DFT results

Formula  Symmetry  Method  E_f [eV atom⁻¹]
tetragonal ZnRuSrP  P4/nmm  r2SCAN meta-GGA  -0.7
tetragonal ZnMg2Ca  P4/nmm  r2SCAN meta-GGA  -0.1
monoclinic Ir6CoFe5  C2/m  r2SCAN meta-GGA  -0.1
monoclinic Ge2P2S6  Pc  r2SCAN+rVV10  -0.3
hexagonal TlRhLa  P-62m  r2SCAN meta-GGA  -0.6
monoclinic Ge2OF4  Cc  r2SCAN+rVV10  -2.2
monoclinic Ga7Au4La3  C2/m  r2SCAN meta-GGA  -0.7
triclinic C12H19Cl3O3Si2  P-1  r2SCAN+rVV10  -0.4
In2Ga3  Fdd2  r2SCAN meta-GGA  0.1
Ce2CuIn8  P4/mmm  r2SCAN meta-GGA  -0.4
Ca2La2Sb2N  I4/mmm  r2SCAN+rVV10  -1.4
monoclinic BiCoZr4  P2_1/m  r2SCAN meta-GGA  -0.3
Fe2Pd3Pt4  C2/m  r2SCAN meta-GGA  -0.2
tetragonal Ir2YB2C  I4/mmm  r2SCAN meta-GGA  -0.6
KLaIn2Br6  R3  r2SCAN+rVV10  -1.5
hexagonal ZnPt3Y2  P6_3/mmc  r2SCAN meta-GGA  -1.1